Computed values

| compound | symmetry | functional | computed band gap [eV] |
|---|---|---|---|
| LaOs2Si2 | I4/mmm | DFT (LDA) | 0.0 |
| AgAuSn2 | P-3m1 | DFT-r2SCAN | 0.0 |